Simulation summary

1. Hf2Zr2MnFe3 (P4/mmm), 4 + 4 superlattice: DFT (r2SCAN) calculated energy gap 0.0 eV
2. YAgTe2 (P-3m1): B1WC calculated energy gap 1.3 eV